## amorphous Si3N4 film surface with NH2 and NH site densities of 4.3 and 4.3 nm⁻², respectively, reaction N-H* + MoO2Cl2 → N-MoO2Cl* + HCl at a full inhibitor layer of benzoic acid (bound by PhCOOH + NH2* → C7H5O2* + NH3; 4.3 per nm²), less one molecule per cell,, surface cell area 1.16 nm²
r²SCAN+rVV10 results
remark: not checked against measurements; its edge-sharing tetrahedra may be unusually reactive; one patch of a glass that a learned potential made; the slab has a lower form
energy change of reaction from isolated reactants to adsorbed products: 0.27 eV
reaction energy between isolated reactants and isolated products: 0.13 eV

## Ru(0001) B step with a triangular microfacet, Mn at every third edge position and a single Ru adatom at it
transition-state theory on PBEsol results
remark: the same calculation in r2SCAN+rVV10 missed its lab check on barriers; functionals disagree on its spin; the added element's arrangement is assumed; the prefactor is assumed, and may be tenfold off
rate constant k(25 °C) per path for descent of the step by the exchange mechanism: 4.4e+07 s⁻¹
rate constant k(100 °C) per path for descent of the step by the exchange mechanism: 4.3e+08 s⁻¹
rate constant k(250 °C) per path for descent of the step by the exchange mechanism: 5.8e+09 s⁻¹
rate constant k(400 °C) per path for descent of the step by the exchange mechanism: 2.4e+10 s⁻¹